DFT results

When the reaction Si-O + NH3 → Si-NH2 + H-O of one molecule with one Si-O bond in SiCO glass without hydrogen (carbon content 9 at.%, represented by Si₄₂C₁₀O₆₄) (at one 1.61 Å bond picked as typical, with the attacked Si bonded to 4 O, and the leaving O to 2 Si at an angle of 129° to the bond) is calculated with PBE0-D3(BJ) on r2SCAN+rVV10 geometries (remark: the same calculation in r2SCAN+rVV10 missed its lab check on reaction energies; the glass is a bond-switching model; the attacked bond doesn't fully break), the reaction energy relative to the gas-phase molecule and the pristine glass (negative = exothermic) is 0.80 eV.

We ran ωB97M-V/SMD//B3LYP-D4 on W–O bond cleavage in WO₂(OH)-OWO₂OH (WO₃ cluster model) by HO₂⁻ in aqueous solution with the anion's O–O bond left intact (3 further explicit waters, etchant at 1 mol/L, a path on which the metal first binds the new group) (remark: this method missed its lab check; the vibrations don't confirm a saddle; includes the metal's uptake of water; the metal may hold too few waters; forms with a further bridge, which can be much lower, were left out) and found that its G(TS1) − G(separated reactants) for W–O formation at 25 °C is -72.7 kJ mol⁻¹.

When polar orthorhombic (Pca21) HfO2 with Y on 6.25% of the cation sites, compensating vacancies on 1.56% of the O sites and uncompensated vacancies on 3.12% of the O sites (stress-free, one quasi-random Hf30Y2O61 cell, uniform polarization reversal through the tetragonal structure) is calculated with LDA (remark: not checked against measurements; an electronic state is unsure), the polarization reversal barrier is 66.0 meV per formula unit, the ΔE(reversed − initial), same dopant site occupancy is 25.4 meV per formula unit and the spontaneous polarization Ps (half the switched charge along c) is 52.7 μC/cm².

We ran r2SCAN on an O atom (bonded to 4 Hf at 2.12 to 2.40 Å; 4.1 Å into the monoclinic HfO2(010) from the electrode's outer plane) in a stack of monoclinic HfO2(010) between Mo(110) electrodes (remark: one small model of the interface) and found that its net atomic charge of O from Bader analysis of the ground state is -1.38 e and its occupancy gain of the atom carrying the core hole (states within about ±1 eV of EF) is 0.00.

We ran r2SCAN+rVV10 on the reaction NH2(g) + H* → NH3(g) (abstraction by a radical) at a surface N adatom on H-covered AlN(0001)-2×2 with N adatoms (1.00 nm² cell) (remark: not checked against measurements; the surface has already gained unpaired spins) and found that its adsorption energy before reaction, E(adsorbed) − E(separated) is -1.99 eV.

We ran ωB97M-V//ωB97X-D3(BJ) on the reactant complex of the gas-phase abstraction Zn(C2H5)2 + OH → Zn(CH3CH)(C2H5) + H2O (doublet) (remark: not checked against measurements) and found that its ΔH(298 K) relative to separated reactants is -169.3 kJ mol⁻¹.

We ran RPBE on r2SCAN geometries on an additional ruthenium atom in the amorphous W₆₄B₂₀N₁₆ matrix (relaxed from the largest voids, mean over sites) (remark: the same calculation in r2SCAN missed its lab check; a learned potential made the glass; single hops understate the barrier to diffusion) and found that its activation energy of the lowest-barrier elementary jump is 1.81 eV and its E_sol at the saddle point of the easiest hop, referenced to bulk Ru is 2.48 eV.

When a pair of neutral Sb and I atoms in vacuum (lowest electronic state found, positive if the I end is positive) is calculated with scalar-relativistic r2SCAN, the dipole moment at R = 0.35 Å is 2.37 D, the dipole moment at R = 0.4 Å is 3.77 D, the dipole moment at R = 0.45 Å is 0.44 D, the dipole moment at R = 0.5 Å is 0.21 D, the dipole moment at R = 0.6 Å is -0.01 D and the dipole moment at R = 0.7 Å is 0.38 D.